DFT results

r2SCAN+rVV10 predicts that amorphous Ge44In11Se26Te19 (remark: a learned potential made the glass; this method failed its lab check; its conductivities tend to be low) has an AF thermal conductivity at room temperature of 0.197 W m-1 K-1 and an α(300 K) of 0.137 mm²/s.
r2SCAN+rVV10 predicts that a-Zn-Sn-In-O (cation ratio Zn:Sn:In = 58:26:16) (remark: a learned potential made the glass; this method failed its lab check; its conductivities tend to be low) has an AF thermal conductivity at room temperature of 0.786 W m-1 K-1 and an α(300 K) of 0.302 mm²/s.
r2SCAN+rVV10 gives a-Si-O-N (N/(N+O) = 0.18) (remark: a learned potential made the glass; this method failed its lab check; its conductivities tend to be low) an AF thermal conductivity at room temperature of 1.00 W m-1 K-1 and an α(300 K) of 0.572 mm²/s.
r2SCAN+rVV10 gives amorphous tin silicon oxide (Sn₀.₇₂Si₀.₂₈O₂) (remark: a learned potential made the glass; this method failed its lab check; its conductivities tend to be low) an AF thermal conductivity at room temperature of 0.619 W m-1 K-1 and an α(300 K) of 0.284 mm²/s.
r2SCAN+rVV10 predicts that a-AlHfLaOx (Al:Hf:La = 65:19:16) (remark: a learned potential made the glass; this method failed its lab check; its conductivities tend to be low) has an AF thermal conductivity at room temperature of 0.917 W m-1 K-1 and an α(300 K) of 0.383 mm²/s.
r2SCAN+rVV10 predicts that a-AlSrOx (Al:Sr = 72:28) (remark: a learned potential made the glass; this method failed its lab check; its conductivities tend to be low) has an AF thermal conductivity at room temperature of 0.929 W m-1 K-1 and an α(300 K) of 0.428 mm²/s.
r2SCAN+rVV10 gives a-Si–Te–Se (29 at.% Si, 31 at.% Te and 40 at.% Se) (remark: a learned potential made the glass; this method failed its lab check; its conductivities tend to be low) an AF thermal conductivity at room temperature of 0.122 W m-1 K-1 and an α(300 K) of 0.112 mm²/s.
r2SCAN+rVV10 predicts that a-SiLaZrOx (Si:La:Zr = 69:25:6) (remark: a learned potential made the glass; this method failed its lab check; its conductivities tend to be low) has an AF thermal conductivity at room temperature of 0.678 W m-1 K-1 and an α(300 K) of 0.358 mm²/s.
r2SCAN+rVV10 gives a-Si–Te (39 at.% Si and 61 at.% Te) (remark: a learned potential made the glass; this method failed its lab check; its conductivities tend to be low) an AF thermal conductivity at room temperature of 0.132 W m-1 K-1 and an α(300 K) of 0.120 mm²/s.
r2SCAN+rVV10 gives a-Si–Se (42 at.% Si and 58 at.% Se) (remark: a learned potential made the glass; this method failed its lab check; its conductivities tend to be low) an AF thermal conductivity at room temperature of 0.172 W m-1 K-1 and an α(300 K) of 0.145 mm²/s.
r2SCAN+rVV10 gives a-SiNbTaPbOx (Si:Nb:Ta:Pb = 34:33:28:5) (remark: a learned potential made the glass; this method failed its lab check; its conductivities tend to be low) an AF thermal conductivity at room temperature of 0.623 W m-1 K-1 and an α(300 K) of 0.328 mm²/s.
r2SCAN+rVV10 gives a-Ge–Si–Se (34 at.% Ge, 31 at.% Si and 35 at.% Se) (remark: a learned potential made the glass; this method failed its lab check; its conductivities tend to be low) an AF thermal conductivity at room temperature of 0.241 W m-1 K-1 and an α(300 K) of 0.161 mm²/s.
r2SCAN+rVV10 gives a-Ge–Sb–Se (38 at.% Ge, 19 at.% Sb and 43 at.% Se) (remark: a learned potential made the glass; this method failed its lab check; its conductivities tend to be low) an AF thermal conductivity at room temperature of 0.173 W m-1 K-1 and an α(300 K) of 0.122 mm²/s.
r2SCAN+rVV10 predicts that a-HfTaSiOx (Hf:Ta:Si = 66:21:13) (remark: a learned potential made the glass; this method failed its lab check; its conductivities tend to be low) has an AF thermal conductivity at room temperature of 0.711 W m-1 K-1 and an α(300 K) of 0.304 mm²/s.
r2SCAN+rVV10 gives a-Si₀.₂₂₁B₀.₃₂₄N₀.₄₅₆:H (32 at.% H, mass density 1.967 g cm⁻³) (remark: a learned potential made the glass; this method failed its lab check; its conductivities tend to be low) an AF thermal conductivity at room temperature of 0.758 W m-1 K-1 and an α(300 K) of 0.416 mm²/s.
r2SCAN+rVV10 gives a-Si–Te (44 at.% Si and 56 at.% Te) (remark: a learned potential made the glass; this method failed its lab check; its conductivities tend to be low) an AF thermal conductivity at room temperature of 0.129 W m-1 K-1 and an α(300 K) of 0.115 mm²/s.
r2SCAN+rVV10 gives a-(Zr₀.₈₉Hf₀.₁₁)O₂ (remark: a learned potential made the glass; this method failed its lab check; its conductivities tend to be low) an AF thermal conductivity at room temperature of 1.03 W m-1 K-1 and an α(300 K) of 0.407 mm²/s.
r2SCAN+rVV10 predicts that amorphous Ga18As6Te76 (remark: a learned potential made the glass; this method failed its lab check; its conductivities tend to be low) has an AF thermal conductivity at room temperature of 0.129 W m-1 K-1 and an α(300 K) of 0.110 mm²/s.
r2SCAN+rVV10 gives amorphous C60B18N17H5 at 2.467 g/cm³ (remark: a learned potential made the glass; this method failed its lab check; its conductivities tend to be low) an AF thermal conductivity at room temperature of 1.75 W m-1 K-1 and an α(300 K) of 0.882 mm²/s.
r2SCAN+rVV10 gives amorphous Hf50Al39Si11 oxide (remark: a learned potential made the glass; this method failed its lab check; its conductivities tend to be low) an AF thermal conductivity at room temperature of 0.817 W m-1 K-1 and an α(300 K) of 0.337 mm²/s.
r2SCAN+rVV10 gives amorphous Y90Hf10 oxide (remark: a learned potential made the glass; this method failed its lab check; its conductivities tend to be low) an AF thermal conductivity at room temperature of 0.909 W m-1 K-1 and an α(300 K) of 0.394 mm²/s.
r2SCAN+rVV10 predicts that a-Ge–As–Te–Se (19 at.% Ge, 27 at.% As, 40 at.% Te and 14 at.% Se) (remark: a learned potential made the glass; this method failed its lab check; its conductivities tend to be low) has an AF thermal conductivity at room temperature of 0.132 W m-1 K-1 and an α(300 K) of 0.106 mm²/s.
r2SCAN+rVV10 predicts that amorphous As33Se43S24 (remark: a learned potential made the glass; this method failed its lab check; its conductivities tend to be low) has an AF thermal conductivity at room temperature of 0.148 W m-1 K-1 and an α(300 K) of 0.108 mm²/s.
r2SCAN+rVV10 gives a-SiYAlBOx (Si:Y:Al:B = 43:26:24:7) (remark: a learned potential made the glass; this method failed its lab check; its conductivities tend to be low) an AF thermal conductivity at room temperature of 0.811 W m-1 K-1 and an α(300 K) of 0.391 mm²/s.